reaction of HF2⁻(aq) with the low-k SiOCH model cluster Si(OH)2F-CH3 that cleaves the Si–C bond, extra explicit H2O: 3, etchant: 1 mol/L, pathway: direct, no adduct / LC-ωPBE-D3(BJ)/SMD//B3LYP-D4 (remark: this method missed its lab check) / Gibbs energy of the reactant complex relative to the separated reactants (25 °C): 14.4 kJ/mol / Gibbs energy of the transition state relative to the separated reactants (Si-F forms, Si-C breaks and H transfer, 25 °C): 150.1 kJ/mol / Gibbs energy of the product complex relative to the separated reactants (25 °C): -86.4 kJ/mol
amorphous Si28B6P4O75 (BPSG, 3 B : 2 P : 14 Si), one CH4 molecule, at the bottleneck of one simulation cell, centered 2.88 Å from the nearest atom of the unperturbed glass, shortest guest–host contact H···O 2.45 Å / PBE0-D3(BJ) on r2SCAN+rVV10 geometries (remark: not checked against measurements; the glass is a bond-switching model; bonds of the glass change; the gas only turns or shifts at the saddle; counted from a lower form of the glass) / barrier to permeation (highest point of the easiest path through the glass, relative to the free gas): 1.04 eV / barrier to diffusion (highest point of the easiest path through the glass, relative to the lowest site): 1.31 eV
elementary step *AlH2(N(CH3)3) → *AlH2 + *N(CH3)3 on the (111) surface of copper / r2SCAN+rVV10//rev-vdW-DF2 (remark: the same calculation in rev-vdW-DF2 missed its lab check) / activation barrier from the adsorbed reactant: 0.84 eV
layered hexagonal Ga0.75Sc0.25N doped with 4.17 cat% Lu, held flat, zero external stress, random alloy modelled by one Ga34Sc12Lu2N48 SQS / DFT-PBEsol (remark: not checked against measurements) / energy relative to the wurtzite phase: 219.9 meV per formula unit
Si42C10O64 model of amorphous silicon oxycarbide containing 9 at.% carbon and no hydrogen, reaction Si-O + H2O → Si-OH + H-O of one molecule with one Si-O bond, attack at the Si of one SiO3C1 unit, 1.63 Å bond taken as typical, leaving O shared by 2 Si with a bridging angle of 139° / transition-state theory on r2SCAN+rVV10 (remark: not checked against measurements; the glass is a bond-switching model; other bonds change too; may be several orders of magnitude too high; the highest of 3 saddles; rough, as the saddle's unstable mode wasn't resolved; no tunnelling or back reaction) / log10 of the rate per bond in s⁻¹ (in equilibrium with the gas at 1 bar, 25 °C): -29.4
clean (111) facet of Cu2O, ordered monolayer of the carboxylic acid C7H6O2 (R-COOH → RCOO* + H*, R = phenyl, H* on a surface anion) / BEEF-vdW on rev-vdW-DF2 geometries (remark: this kind of calculation missed its lab check; a non-stoichiometric surface may be more stable; at one density or more, not every molecule is bonded to the surface; at one density or more, protons moved, so the layer isn't quite the equation's product; at one density or more, includes a rearrangement of the surface) / packing density with the lowest energy per molecule (out of 3.23 and 4.84): 3.23 molecules/nm²
ruthenium monoaluminide (Pm-3m), Si_Ru / RPBE + defect scattering theory (remark: not checked against measurements) / residual resistivity in the dilute limit: 8.05 μΩ cm per at.%
cleavage of the AgCl–PH3 bond in gas-phase AgCl(PH3) / B2GP-PLYP-D3(BJ)//ωB97X-D3(BJ) (remark: not checked against measurements) / bond dissociation energy at 0 K: 1.43 eV
F* on Mo(321) with 5.4 pre-adsorbed F* per nm², slab cell with a surface area of 1.11 nm² / RPBE//rev-vdW-DF2 (remark: the same calculation in rev-vdW-DF2 missed its lab check on clean surfaces) / adsorption energy (negative if bound): -4.50 eV / change in adsorption energy from the clean surface (positive if weaker): 0.86 eV
fragmentation of a free CrCl molecule into the Cr⁻ anion and atomic chlorine upon electron capture / B2GP-PLYP-D3(BJ)//ωB97X-D3(BJ) (remark: not checked against measurements) / thermochemical threshold energy at 0 K: 3.37 eV
thermal ALD of Ru on Ru(0001) from Ru(dmpd)2, then NH3, then H2, doses: 10 Pa for 2 s then 100 Pa for 10 s then 100 Pa for 10 s, with 5 s purges, dmpd: 2,4-dimethylpentadienyl / a mean-field microkinetic model on r2SCAN+rVV10//rev-vdW-DF2 (worse than guessing on published processes) (remark: this model missed its lab check; the model has no sink for the precursor's carbon, so any that stays limits growth; no growth of Ru, with solid C favoured; that may be false, as this functional puts deposition too far uphill; not yet steady) / net Ru growth per cycle (100 °C): 0.057 atoms/nm²
the gas-phase dissociative ionization e⁻ + CHI2 → CHI + I⁺ + 2 e⁻ / PBE0-D3(BJ)//ωB97X-D3(BJ) (remark: not checked against measurements; a ground state's spin is unsure) / thermochemical threshold energy at 0 K: 13.11 eV
the reaction MoO(NH2)Cl3* + H* → MoO(NH2)Cl2* + HCl* on Mo/N-terminated β-Mo2N(001) / optB88-vdW//rev-vdW-DF2 (remark: the same calculation in rev-vdW-DF2 missed its lab check; close to its periodic image, so may depend on the cell's size; probably too high; only an estimate, as no saddle converged) / activation barrier from the separately adsorbed reactants: 1.31 eV
an isolated pair of neutral K and La atoms, lowest electronic state found, spin-unrestricted / scalar-relativistic r2SCAN / expectation value of S² (1.2 Å apart): 6.05 / expectation value of S² (1.3 Å apart): 6.01 / expectation value of S² (1.4 Å apart): 6.01 / expectation value of S² (1.5 Å apart): 1.01 / expectation value of S² (1.6 Å apart): 2.26 / expectation value of S² (1.8 Å apart): 2.20
reaction Ir(acac)(CO)2* → Ir(CO)2* + acac* on Al/Ir-terminated IrAl(110), acac: acetylacetonate / rev-vdW-DF2 (remark: this method puts whole depositions too far uphill) / reaction energy (each species adsorbed separately): -0.51 eV
a bilayer of WSSe (Se-W-S from the bottom) on MoSSe (Se-Mo-S from the bottom) sliding from AbA BcB to AbA CaC stacking, sites lettered from the bottom, anions in capitals, strained to a common lattice / rev-vdW-DF2 (remark: not checked against measurements) / lattice constant: 3.231 Å / change in the electrostatic potential step (vacuum above minus below): 120.8 mV / switchable 2D polarization (half the magnitude of the change in the vertical dipole per area): 0.535 pC/m
gallium mononitride (P6_3mc), Ca on Ga's site at the inversion domain boundary of the type IDB* on (10-10), net charge -1 e / DFT-r2SCAN / Bader charge of Ca (on the site nearest the fault plane): 1.44 e / distance from Ca to its nearest atom (on the site nearest the fault plane): 2.197 Å / Bader charge of Ca (far from the fault): 1.44 e / distance from Ca to its nearest atom (far from the fault): 2.211 Å
amorphous InGaZnO4 with a low mass density of 4.75 g cm⁻³, O atom (bonded to 2 In and 1 Ga; 3.15 Å from the defect) at an O vacancy holding one H (charge -1; as H on metal; the missing O was bonded to 3 In; nearest metals In at 2.0 Å, In at 2.2 Å, In at 2.3 Å, Ga at 3.2 Å and Zn at 3.6 Å) / DFT-r2SCAN (remark: such values missed their lab check; a learned potential made the glass; it may ionize in a larger cell; metals trap two of the electrons, and in HSE06 such forms are almost never as stable as charge +1; the sign means little, as η is near 1) / quadrupole coupling C_Q of ¹⁷O: -3.90 MHz / field-gradient asymmetry η: 0.92
thermal ALD of Rh on Rh(111) from Rh(acac)3, then H2O2, doses: 10 Pa for 2 s then 100 Pa for 10 s, with 5 s purges, acac: acetylacetonate / a mean-field microkinetic model on RPBE//rev-vdW-DF2 (worse than guessing on published processes) (remark: this model missed its lab check; the model has no sink for the precursor's carbon, so any that stays limits growth; no growth of Rh; that may be false, as this functional puts deposition too far uphill) / net Rh growth per cycle (100 °C): 0.00 atoms/nm² / net Rh growth per cycle (400 °C): -0.083 atoms/nm²
Ca1 Pt1 Sn1 (Pnma), r2SCAN cell and atomic positions, with c > a > b / LAK / ballistic conductance per area (across the (111) plane): 0.392 ×10¹⁵ S/m²
diamond cubic Si (Fd-3m), C on Si's site next to interstitial H, charge +1, C3v symmetry, local vibrational mode: the 4th highest of 4 / DFT-r2SCAN / share of the mode's kinetic energy (on the defect's C): 0.46 / share of the mode's kinetic energy (on a Si 1.99 Å from the defect's C, the highest in share of 3 such): 0.12 / share of the mode's kinetic energy (on a Si 1.99 Å from the defect's C, the 2nd highest in share of 3 such): 0.11 / share of the mode's kinetic energy (on a Si 1.99 Å from the defect's C, the 3rd highest in share of 3 such): 0.11 / share of the mode's kinetic energy (on the defect's H): 0.04 / angle of the motion from a ⟨111⟩ direction (for the defect's C): 1 degrees
stepped (0001) surface of 4H-SiC (bilayer step height), all other surface sites capped by H, reaction C2H2(g) → C2H2* (addition to dangling bonds; one C atom bonds to each site) at an atom of a step's edge and a top atom bonded to it (bare C and bare Si), in-plane supercell area 2.62 nm² / r2SCAN+rVV10 (remark: not checked against measurements) / adsorption energy before reaction (negative if bound): -0.64 eV / reaction energy (from the separated reactants to the product): -3.00 eV
the gas-phase dissociation TiCl3(NSi2H6)⁺ → TiCl2(NSi2H6)⁺ (rearranged) + Cl / ωB97M-V//ωB97X-D3(BJ) (remark: not checked against measurements; the ion is at best metastable) / dissociation energy at 0 K: 1.77 eV
B20 CoSi(001) / one sheet of graphene / B20 CoSi(001) junction, ordered from the bottom up, 4:15:4 surface-cell coincidence, maximum strain 1.5%, close-packed rows of each crystal rotated from the preceding one's by 7° then 7°, zigzag rows for the 2D layer / r2SCAN + Landauer transport (remark: this method missed its lab check on sharp joins of pure metals; an idealized interface; sensitive to the cell, as the crystal has few channels; its magnetic state is unsure; a lower structure may exist) / specific resistance: 817 fΩ m² / mean electron reflection probability: 98.2 % / Landauer conductance per area: 0.001202 ×10¹⁵ S/m²
reaction Al(CH3CH(CH2)CH3)3* + Ti(N(CH3)2)2Cl2* → Al(CH3CH(CH2)CH3)3Cl* + Ti(N(CH3)2)2Cl* on Al-terminated γ-TiAl(110) / harmonic transition-state theory on r2SCAN+rVV10//rev-vdW-DF2 (remark: the same calculation in rev-vdW-DF2 missed its lab check on barriers; the slab's lower magnetic state isn't used) / log10 of the forward rate constant in s⁻¹ (200 °C, per site at unit coverages): 6.3 / log10 of the forward rate constant in s⁻¹ (300 °C, per site at unit coverages): 7.7 / log10 of the forward rate constant in s⁻¹ (400 °C, per site at unit coverages): 8.7 / log10 of the backward rate constant in s⁻¹ (300 °C, per site at unit coverages): 6.8
amorphous In-Ga-Zn-O (In:Ga:Zn = 1:1:4), Zn atom (bonded to 5 O at 1.96 to 2.44 Å), defect-free quenched configuration #2 / r2SCAN with semicore states (remark: such values missed their lab check; a learned potential made the glass) / quadrupole coupling C_Q of ⁶⁷Zn: 26.4 MHz
H3PO4-assisted hydrolysis of the Si–N bond in the SiCN cluster model Si(CH3)(NH2)2-NHSiH3 in aqueous solution, extra explicit waters: 3, etchant: 1 M, mechanism: associative / ωB97M-V/C-PCM//B3LYP-D4 (remark: this method missed its lab check; probably overstates the barrier, as another protonated group would leave first; ωB97M-V's Si-N barriers are far below those from measured etch rates) / Gibbs energy barrier at 25 °C (largest rise from the reactants or any minimum reached first): 46.5 kJ/mol / log10 of the Eyring rate per bond in s⁻¹ (25 °C, 1 mol/L of etchant): 4.6
gas-phase addition of NH3 to MoO2I2 to form Mo(NH2O)(OH)I2 / CCSD(T)//ωB97X-D3(BJ) (remark: not checked against measurements; part of the path wasn't followed, so the barrier may be higher; its basis overbinds saddles with such heavy atoms, so the barrier is probably too low) / transition-state enthalpy at 298 K (relative to the separated reactants, triplet path, step 2 of 2): 320.1 kJ/mol
a shorted capacitor of wurtzite Al0.67Sc0.33N (0001) between Al(111) electrodes, 8 cation planes thick, ordered alloy with zigzag chains of the rarer cation, fcc Al strained to fit the film, abrupt single-domain model, with 1/3 F added for each outermost cation at its top interface, polarized toward the top interface, at the interface that the polarization points toward / r2SCAN+rVV10 (remark: not checked against measurements; an electrode reconstructed) / distance from the film's outermost cations to the electrode's first plane: 3.15 Å / buckling of the electrode's first plane: 0.24 Å / Bader charge of the nearer half of the electrode: 0.07 e/nm² / mean Bader charge of the film's outermost F: -0.98 e / mean Bader charge of the film's outermost N: -2.24 e / greatest height of the film's F beyond its outermost cations: 1.49 Å
zinc-blende GaP (F-43m), Ru on Ga's site, net spin 1 μB at charge 0 and 2 μB at charge -1 / HISS (remark: the spin is unsure; such barriers missed their lab check, and real ones can be far lower) / Marcus capture barrier (electron capture at charge 0): 0.83 eV / Marcus capture barrier (hole capture at charge -1): 1.79 eV
wurtzite Zn0.67Mg0.33O:Hf with 2.08% cation-site substitution and 2.08% of cation sites vacant for charge compensation, cell and ions relaxed to zero stress, one Zn30Mg16HfO48 SQS cell, single ferroelectric domain / DFT (LDA) (remark: not checked against measurements) / piezoelectric constant e33: 1.85 C/m² / piezoelectric constant e31: -0.61 C/m² / piezoelectric constant e15: -0.43 C/m² / piezoelectric constant e31,f of a clamped film: -1.98 C/m²
[RuO2(H2O)4]²⁺ = [RuO2(OH)(H2O)2]⁺ + H2O + H⁺ (aqueous) / PBE0-D3(BJ)/SMD//B3LYP-D4 with no outer waters and a literature proton hydration energy (remark: the same calculation in ωB97M-V/SMD missed its lab check; the method's mean absolute error on like measurements is 4.1 log units; a closed shell was kept, though an open one is lower) / pKa at 25 °C: -11.4